Computed values

compound; space group; functional; remark; formation energy from the elements [eV atom⁻¹]
LiAl3In2S4Se4; P-4, #81; hybrid DFT (HSE06); -; -0.98
BaMg2Ag2Ga2; R-3m, #166; DFT-PBEsol; -; -0.28
Sr3PdCu; P21/m, #11; N12; doubtful: it includes the strain energy of another functional's geometry; -0.13
Ta3CSe3; R-3, #148; vdW-DF3-opt2; -; -0.73
Ta4Ag7PdCu4; I4mm; DFT-PBEsol; -; 0.15
Ga5AlP2As4; Cm, #8; mBEEF; doubtful: it includes the strain energy of another functional's geometry; -0.48
K5RbBr6; Cm, #8; DFT (LDA); -; -2.08
VNi3; P63/mmc; hybrid DFT (HSE06); doubtful: it includes the strain energy of another functional's geometry; -0.09
Y3Al; Pm-3m, #221; PET-OMat-S (machine-learned potential); -; -0.19
MgOsO4; Cmmm, #65; hybrid DFT (HSE06); doubtful: it includes the strain energy of another functional's geometry; -1.53
Li3Cu2O4; C2/m; DFT (r2SCAN); -; -1.47
Ag4SnSe5; I4/m, #87; DFT-PBEsol; -; -0.14
Sc6SbSe5; C2/m, #12; PET-OMat-S (machine-learned potential); -; -1.47
Bi2OS2; C2/m, #12; DFT (LDA); doubtful: it includes the strain energy of another functional's geometry; -0.78
Li2RuBr6; R-3, #148; rev-vdW-DF2; -; -1.08
TiNbSb; P4/nmm; DFT (r2SCAN); -; -0.36